Crystal & Space group & Case & Functional & Result \\
\hline
Zr$_{2}$CdN & Cmcm & - & rev-vdW-DF2 & density of states within about 0.2 eV of the Fermi level 0.534 states/eV per atom \\
MnCuZn$_{6}$ & P4/mmm & ε$_{biax}$ = +2% in the (001) plane & DFT-PBEsol & density of states within about 0.2 eV of the Fermi level 0.355 states/eV per atom; largest spin moment on one atom 2.914 μB; mean in-plane stress, positive in tension -0.067 GPa \\
PdB & Cmcm & - & TM & density of states within about 0.2 eV of the Fermi level 0.330 states/eV per atom; mean Fermi velocity 5.444 10⁵ m/s \\
Si$_{4}$GeSn$_{3}$ & Pmm2 & at a pressure of 2 GPa & DFT-PBEsol & density of states within about 0.2 eV of the Fermi level 0.054 states/eV per atom \\